Formula	Symmetry	System	Theory	Remark	Result	observed
C3 Ge1 Si5 Sn1	Cm	-	DFT (PBE)	-	density 4.173 g/cm³; mean distance to the nearest neighbour 2.025 Å; lattice constant a 11.18 Å; lattice constant b 3.250 Å; lattice constant c 8.996 Å; β of the conventional cell 116.4 °	-
gallium nitride	-	(10-10) surface slab, about 8 Å thick	HSE06@PBE	-	ionization energy 6.53 eV	-
rock salt scandium nitride	Fm-3m	-	DFT (PBEsol)	-	shear modulus (Hill average) 166.8 GPa; Young's modulus (Hill average) 397.1 GPa; elastic constant C11 428.3 GPa; elastic constant C12 106.2 GPa; elastic constant C44 170.8 GPa; Poisson's ratio (Hill average) 0.190	-
Ge1 Hf3 Rh3 Si2	P-6	-	DFT (PBE)	doubtful: the cell and its end members may not have kept one structure	energy of mixing from HfRhGe and HfRhSi in the P-62m structure -8.895 meV/atom	-
tetragonal tin monoxide	-	-	optB88-vdW	-	formation energy -1.43 eV per atom	formation enthalpy = -280.71 kJ/mol (tetragonal, 298 K)
tetragonal BiOBr	P4/nmm	neutral Bi vacancy, 24-atom cell, from the pure elements	r2SCAN+D3(BJ)	doubtful	formation energy 7.22 eV	-
WMoSe4	Pmma	sheet, 1 layer	DFT (PBE)	doubtful: it includes the strain energy of another functional's geometry	formation energy -0.60 eV per atom	-
Ir-Pt compound IrPt	R-3m	-	MS2	-	density of states within about 0.4 eV of the Fermi level 1.294 states/eV per atom	-
tantalum niobium carbide (TaNb2C3)	Immm	-	DFT (PBE)	-	density of states within about 0.2 eV of the Fermi level 0.338 states/eV per atom	-
tin dioxide	-	(001) surface slab, about 8 Å thick, with S for the outermost O	HSE06+D3(BJ)	-	calculated smallest direct gap 1.734 eV	-
Mo1 S1 Te1	P63mc	2D sheet, 3 layers	PBE+D3(BJ)	-	calculated band gap 0.00 eV	-
Ho3ScN4	Pm-3m	neutral N vacancy (next to 6 Ho), 32-atom cell, from the pure elements	PET-OMat-S (machine-learned potential)	not the ground state	formation energy 3.52 eV	-
zinc aluminum tin nitride (ZnAl6SnN8)	Pm	neutral vacant nitrogen site (VN) (site 3 of 6), 32-atom cell	DFT (LDA)	doubtful: the moment doesn't fit the electron count, so bands are partly filled on this k-mesh	net spin moment of the cell 0.523 μB; largest spin moment on one atom 0.140 μB	-
VS2	P-3m1	sheet, 1 layer	LDA (VWN)	-	density of states within about 0.2 eV of the Fermi level 0.787 states/eV per atom	-
ordered GaTe0.5Se0.5	R3m	2D sheet, 1 layer	CHGNet 0.3.0+D3(BJ) (machine-learned potential)	-	cleavage energy 0.41 J/m²	-
C1 N2 Nb1 Ta2	Amm2	(010) surface, 13.8 Å film	DFT (LDA)	doubtful: it includes the strain energy of another functional's geometry	surface energy 3.77 J/m²	-